Calculated properties

Q: What does r2SCAN give for Na2CdOTe (P4/mmm)?
A: The hole mass (in the ab plane) is 12 m_e and the hole mass (along c) is 0.36 m_e.

Q: What does r2SCAN give for BaPbCr2O8 (C2/m)?
A: The hole mass (at 13° from [101]) is 3.3 m_e, the hole mass (along b) is 11 m_e and the hole mass (at 13° from [10−1]) is 13 m_e.

Q: What does r2SCAN give for CsK2Tl3F6 (C2/m)?
A: The hole mass (along b) is 1.6 m_e and the hole mass (along c) is 4.4 m_e.

Task: estimate the r2SCAN result for LuZn3GaO6 (R3m).
Answer: hole mass (in the ab plane) 1.5 m_e

Q: What does r2SCAN give for Ag2RhF8 (C2/m)?
A: The hole mass (along b) is 25 m_e and the hole mass (at 12° from c) is 34 m_e.

Q: What does r2SCAN give for AgHfVO5 (C2/c)?
A: The hole mass (at 10° from [101]) is 4.8 m_e, the hole mass (along b) is 6.9 m_e and the hole mass (at 13° from [10−1]) is 7.8 m_e.

Task: estimate the r²SCAN+rVV10 result for VSbS4 (C2/m).
Answer: hole mass (along c) 0.82 m_e, hole mass (along b) 2.2 m_e and hole mass (normal to the bc plane) 12 m_e

Task: estimate the r²SCAN+rVV10 result for C5H7N11O6 (P-1).
Answer: hole mass (at 17° from b) 9.5 m_e and hole mass (at 19° from c) 16 m_e